Simulation summary

Task: estimate the HSE result for C(O)–Al(Zr) in monoclinic ZrO2 (charge +2, spin 1/2, on the O site with 3 Zr at a mean 2.09 Å, about C1 symmetry, nucleus: Zr with 7 O at 2.03 to 2.36 Å, 3.41 Å from the atom with the most spin).
Answer: e²qQ/h (⁹¹Zr) -37.3 MHz, η_Q 0.41, spin-up minus spin-down electron count in the atom's Voronoi cell 0.010 electrons, s-orbital spin population in the atom's PAW sphere 0.002 electrons and d-projected spin magnetization within the atom's PAW sphere 0.006 electrons